{"compound": "AuCoFeV", "space_group": "Pmmm", "method": "PBEsol+SOC", "remark": "doubtful", "net magnetic moment [μB/atom]": 0.24}
{"compound": "SiSn", "space_group": "P3m1", "method": "HSE06", "bulk modulus [GPa]": 64}
{"compound": "SnLi4SiS6", "space_group": "Cm", "method": "r²SCAN", "hole mass (harmonic mean over directions) [m_e]": 1.145}
{"compound": "Al3Ga2PdLi3", "space_group": "P-62m", "method": "HSE06", "calculated band gap [eV]": 0.00}